Simulation summary

Task: estimate the ωB97M-V//ωB97X-D3(BJ) result for the gas-phase protolysis GeCl4 + CH3C(O)OH → GeCl3OC(CH3)(O) + HCl.
Answer: Eckart tunnelling factor κ at 100 °C for the highest TS 1.2, Eckart tunnelling factor κ at 200 °C for the highest TS 1.1, Eckart tunnelling factor κ at 300 °C for the highest TS 1.1 and Eckart tunnelling factor κ at 400 °C for the highest TS 1.1

Q: What does r²SCAN+rVV10 give for the reaction O-Al(OiPr)2* + H2O → O-Al(OH)(OiPr)* + iPrOH (co-reactant's ligand exchange; following O-H* + Al(OiPr)3 → O-Al(OiPr)2* + iPrOH; the grafted Al is bonded to one O and one OH of the surface) on hydroxylated α-cristobalite SiO2(101) (single silanols, 4.9 OH/nm²) (1.63 nm² cell)?
A: The product bond length r(Al–O) for the newly formed bond is 1.69 Å and the product bond length r(H–O) for the newly formed bond is 0.99 Å.